DFT results

Calculations on the (110) surface of ZrPtAu (space group I4mm) with r2SCAN yield a vacuum work function of 4.42 eV.
With r2SCAN+rVV10, we obtain for rhombohedral molybdenum tetraboride (01-12) (space group R-3m) a vacuum work function of 4.75 eV.
With r2SCAN, we obtain for the (100) surface of CaAu8Al4 (space group I4/mmm) a vacuum work function of 4.22 eV.
With r2SCAN, we obtain for L12 yttrium trialuminide (211) a vacuum work function of 3.79 eV.